Simulation summary

Calculations on the (110) surface of VRh4Pt4 (I4/mmm) (11.5 Å film) with HSE06 yield a calculated VBM–CBM gap of 0.00 eV.

Calculations on a (110) surface slab of lead hexafluorozirconate (approx. thickness 9 Å, Cl instead of the outermost F) with PBEsol yield a calculated VBM–CBM gap of 4.05 eV.

With TM, we obtain for the (11-20) surface of GaAl3P3As (P3m1) (5.8 Å film) a calculated VBM–CBM gap of 1.22 eV.

Calculations on SrNbNO2 (I4cm, #108) with LDA yield a calculated VBM–CBM gap of 1.24 eV. As measured, SrNbNO2 (phase not stated) has a band gap of 1.8 eV.

With r2SCAN, we obtain for a (100) slab of InBi3Te4 (I4/mmm, #139) (16.0 Å slab) a calculated VBM–CBM gap of 0.00 eV.

With HISS, we obtain for In4AlPAs4 (I-4m2, #119) a calculated VBM–CBM gap of 1.31 eV.

With rev-vdW-DF2, we obtain for a (10-10) slab of Sc3Ru2IrAl3 (P-62m, #189) (11.7 Å slab) a calculated VBM–CBM gap of 0.00 eV.

With r2SCAN, we obtain for a (11-20) slab of Ti2SnN (P63/mmc, #194) (4.7 Å slab) a calculated VBM–CBM gap of 0.00 eV.

Calculations on SrCa2In2Ge (Cmcm, #63) with rev-vdW-DF2 yield a calculated VBM–CBM gap of 0.00 eV.

With PBEsol, we obtain for a (100) slab of Na2HgSnSe4 (I-4, #82) (16.8 Å slab) a calculated VBM–CBM gap of 1.23 eV.

Calculations on cadmium metagermanate (R-3c, #167) with HSE06@PBE yield a calculated VBM–CBM gap of 2.73 eV.

Calculations on a (110) slab of TiAu2Al (Fm-3m, #225) (11.3 Å slab) with HSE06 yield a calculated VBM–CBM gap of 0.00 eV.

With HSE06+D3, we obtain for arsenic triselenide (C2/m, #12) a calculated VBM–CBM gap of 1.13 eV. Measurements on As2Se3 (amorphous) find an optical gap of 1.8 eV (approximate).

With GW (G0W0 from r2SCAN), we obtain for the (001) surface of KLiCu2Br4 (I222) (4.2 Å film) a calculated VBM–CBM gap of 5.91 eV.

Calculations on a (010) slab of YScO4 (Cm, #8) (3.5 Å slab) with HISS yield a calculated VBM–CBM gap of 4.98 eV.

Calculations on a sheet of NaTaBr6 (C2/m) (1 layer) with HISS+SOC yield a calculated VBM–CBM gap of 3.34 eV.